Q: What does ωB97M-V//ωB97X-D3(BJ) give for gaseous SbOBr2 (name: dibromooxoantimony) (remark: not a one-electron transition, so may not be a spectrum's first strong band)?
A: The O(2p) character of the hole left by vertical ionisation is 91 %, the Br(4p) character of the hole left by vertical ionisation is 7 % and the root-mean-square radius of the orbital emptied on vertical ionisation is 1.2 Å.

Q: What does ωB97M-V//ωB97X-D3(BJ) give for gaseous SiF3(OAc) (name: (acetato)trifluorosilane)?
A: The O(2p) character of the hole left by vertical ionisation is 86 %, the C(2p) character of the hole left by vertical ionisation is 9 % and the root-mean-square radius of the orbital emptied on vertical ionisation is 1.4 Å.

Task: estimate the ωB97M-V//ωB97X-D3(BJ) result for gaseous Sn(OtBu)3 (name: tris(tert-butoxo)tin).
Answer: O(2p) character of the hole left by vertical ionisation 37 %, Sn(5s) character of the hole left by vertical ionisation 26 %, Sn(5p) character of the hole left by vertical ionisation 24 %, C(2p) character of the hole left by vertical ionisation 7 % and root-mean-square radius of the orbital emptied on vertical ionisation 2.1 Å

Task: estimate the ωB97M-V//ωB97X-D3(BJ) result for gaseous Ge(OH)(OtBu) (name: (tert-butoxo)(hydroxo)germanium).
Answer: O(2p) character of the hole left by vertical ionisation 42 %, Ge(4s) character of the hole left by vertical ionisation 21 %, Ge(4p) character of the hole left by vertical ionisation 17 %, C(2p) character of the hole left by vertical ionisation 12 % and root-mean-square radius of the orbital emptied on vertical ionisation 2.0 Å

Q: What does ωB97M-V//ωB97X-D3(BJ) give for gaseous SnF3(OH) (name: trifluoro(hydroxo)tin)?
A: The O(2p) character of the hole left by vertical ionisation is 93 %, the F(2p) character of the hole left by vertical ionisation is 5 % and the root-mean-square radius of the orbital emptied on vertical ionisation is 1.1 Å.

Task: estimate the ωB97M-V//ωB97X-D3(BJ) result for gaseous Li(O2CH) (name: (formato)lithium).
Answer: O(2p) character of the hole left by vertical ionisation 99 % and root-mean-square radius of the orbital emptied on vertical ionisation 1.4 Å

Task: estimate the ωB97M-V//ωB97X-D3(BJ) result for gaseous Ca(OH)2 (name: dihydroxocalcium).
Answer: O(2p) character of the hole left by vertical ionisation 98 % and root-mean-square radius of the orbital emptied on vertical ionisation 2.2 Å

Q: What does ωB97M-V//ωB97X-D3(BJ) give for gaseous BH2(OEt) (name: ethoxyborane)?
A: The O(2p) character of the hole left by vertical ionisation is 40 %, the H(1s) character of the hole left by vertical ionisation is 37 %, the B(2p) character of the hole left by vertical ionisation is 12 %, the C(2p) character of the hole left by vertical ionisation is 5 % and the root-mean-square radius of the orbital emptied on vertical ionisation is 1.6 Å.

Q: What does ωB97M-V//ωB97X-D3(BJ) give for gaseous HfOBr2 (name: dibromooxohafnium)?
A: The O(2p) character of the hole left by vertical ionisation is 53 %, the Br(4p) character of the hole left by vertical ionisation is 43 % and the root-mean-square radius of the orbital emptied on vertical ionisation is 2.2 Å.

Task: estimate the ωB97M-V//ωB97X-D3(BJ) result for gaseous CF3OO (name: trifluoromethylperoxyl radical).
Answer: O(2p) character of the hole left by vertical ionisation 91 % and root-mean-square radius of the orbital emptied on vertical ionisation 1.1 Å

Task: estimate the ωB97M-V//ωB97X-D3(BJ) result for gaseous InMe2(OCH2CF3) (name: dimethyl(2,2,2-trifluoroethoxo)indium).
Answer: O(2p) character of the hole left by vertical ionisation 58 %, C(2p) character of the hole left by vertical ionisation 26 %, H(1s) character of the hole left by vertical ionisation 8 % and root-mean-square radius of the orbital emptied on vertical ionisation 1.9 Å

Q: What does ωB97M-V//ωB97X-D3(BJ) give for gaseous In(OMe) (name: methoxoindium)?
A: The O(2p) character of the hole left by vertical ionisation is 54 %, the In(5s) character of the hole left by vertical ionisation is 23 %, the H(1s) character of the hole left by vertical ionisation is 9 %, the In(5p) character of the hole left by vertical ionisation is 8 % and the root-mean-square radius of the orbital emptied on vertical ionisation is 1.9 Å.

Q: What does ωB97M-V//ωB97X-D3(BJ) give for gaseous HCOOH (name: formic acid)?
A: The O(2p) character of the hole left by vertical ionisation is 88 %, the H(1s) character of the hole left by vertical ionisation is 9 % and the root-mean-square radius of the orbital emptied on vertical ionisation is 1.2 Å.

Q: What does ωB97M-V//ωB97X-D3(BJ) give for gaseous Mg(OH)2 (name: dihydroxomagnesium)?
A: The O(2p) character of the hole left by vertical ionisation is 99 % and the root-mean-square radius of the orbital emptied on vertical ionisation is 2.0 Å.

Q: What does ωB97M-V//ωB97X-D3(BJ) give for gaseous TaO2H (name: hydridodioxotantalum)?
A: The O(2p) character of the hole left by vertical ionisation is 98 % and the root-mean-square radius of the orbital emptied on vertical ionisation is 1.6 Å.

Q: What does ωB97M-V//ωB97X-D3(BJ) give for gaseous Zr(OEt)4 (name: tetraethoxozirconium)?
A: The O(2p) character of the hole left by vertical ionisation is 75 %, the H(1s) character of the hole left by vertical ionisation is 15 %, the C(2p) character of the hole left by vertical ionisation is 8 % and the root-mean-square radius of the orbital emptied on vertical ionisation is 2.4 Å.

Task: estimate the ωB97M-V//ωB97X-D3(BJ) result for gaseous Sc(OMe)3 (name: trimethoxoscandium).
Answer: O(2p) character of the hole left by vertical ionisation 79 %, H(1s) character of the hole left by vertical ionisation 14 %, C(2p) character of the hole left by vertical ionisation 5 % and root-mean-square radius of the orbital emptied on vertical ionisation 2.6 Å

Task: estimate the ωB97M-V//ωB97X-D3(BJ) result for gaseous Si(OH)2(OMe) (name: dihydroxo(methoxo)silicon).
Answer: O(2p) character of the hole left by vertical ionisation 30 %, Si(3s) character of the hole left by vertical ionisation 30 %, Si(3p) character of the hole left by vertical ionisation 29 %, proportion of the orbital vacated on vertical ionisation lying outside the occupied shells of the free atoms 7 % and root-mean-square radius of the orbital emptied on vertical ionisation 1.6 Å

Q: What does ωB97M-V//ωB97X-D3(BJ) give for gaseous Si(OH)3(OEt) (name: ethoxytrihydroxysilane)?
A: The O(2p) character of the hole left by vertical ionisation is 71 %, the C(2p) character of the hole left by vertical ionisation is 18 %, the H(1s) character of the hole left by vertical ionisation is 7 % and the root-mean-square radius of the orbital emptied on vertical ionisation is 1.6 Å.

Q: What does ωB97M-V//ωB97X-D3(BJ) give for gaseous GeH(OH)3 (name: trihydroxygermane)?
A: The O(2p) character of the hole left by vertical ionisation is 86 %, the H(1s) character of the hole left by vertical ionisation is 12 % and the root-mean-square radius of the orbital emptied on vertical ionisation is 1.8 Å.

Task: estimate the ωB97M-V//ωB97X-D3(BJ) result for gaseous GaMe(OMe)2 (name: dimethoxo(methyl)gallium).
Answer: O(2p) character of the hole left by vertical ionisation 78 %, H(1s) character of the hole left by vertical ionisation 14 %, C(2p) character of the hole left by vertical ionisation 6 % and root-mean-square radius of the orbital emptied on vertical ionisation 2.0 Å

Task: estimate the ωB97M-V//ωB97X-D3(BJ) result for gaseous GaH2(OiPr) (name: dihydrido(isopropoxo)gallium).
Answer: O(2p) character of the hole left by vertical ionisation 66 %, C(2p) character of the hole left by vertical ionisation 22 %, Ga(4p) character of the hole left by vertical ionisation 6 % and root-mean-square radius of the orbital emptied on vertical ionisation 1.5 Å

Q: What does ωB97M-V//ωB97X-D3(BJ) give for gaseous SnOCl (name: chlorooxotin)?
A: The O(2p) character of the hole left by vertical ionisation is 33 %, the Sn(5s) character of the hole left by vertical ionisation is 27 %, the Sn(5p) character of the hole left by vertical ionisation is 20 %, the Cl(3p) character of the hole left by vertical ionisation is 18 % and the root-mean-square radius of the orbital emptied on vertical ionisation is 1.9 Å.

Task: estimate the ωB97M-V//ωB97X-D3(BJ) result for gaseous GaMe2(OtBu) (name: (tert-butoxo)dimethylgallium).
Answer: O(2p) character of the hole left by vertical ionisation 50 %, C(2p) character of the hole left by vertical ionisation 37 %, H(1s) character of the hole left by vertical ionisation 4 % and root-mean-square radius of the orbital emptied on vertical ionisation 2.0 Å